First-principles data

Calculations on C on Si's site near the interface of nitrided SiO2 on the polar faces of 4H-SiC (5.8 Å from interface 1 into the 4H-SiC, Si-face (0001) 4H-SiC in contact with nitrided SiO₂) with HSE06 (remark: one site in one model; shallow levels aren't counted) yield a thermodynamically stable charge state over the entire 4H-SiC band gap of 0.00 e.